DFT results

When HgMnTe₃O₁₂(001) (space group #3) is calculated with learned potential, on a structure that it relaxed and DFT didn't, the H₂O adsorption energy from a machine learning potential (structure relaxed with that potential, not DFT) is -1.09 eV, the NH₃ adsorption energy from a machine learning potential (structure relaxed with that potential, not DFT) is -1.80 eV and the E_ads(H₂O) − E_ads(NH₃) (MLIP energies, MLIP-relaxed geometry, no DFT relaxation) is 0.71 eV.
When Ti₂Si₂PSe (space group #11) is calculated with r²SCAN, the incompressibility is 129 GPa.
We ran r²SCAN on CaGaI3 (space group Pnma) and found that its incompressibility is 9 GPa.
When Ta₂CSe (space group #164) is calculated with r²SCAN, the formation energy is -0.78 eV/atom.